Formula  Symmetry  Theory  Plasma energy [eV]  v_F,rms [×10⁵ m/s]  Bulk resistivity × electron mean free path [×10⁻¹⁶ Ω m²]  ω_p,min [eV]  Drude plasma energy (maximum over directions) [eV]  ρλ product along the best axis [×10⁻¹⁶ Ω m²]
rhombohedral Ba2NiRhGa6  R-3m  r²SCAN  2.25  3.26  34.8  2.10  2.32  34.3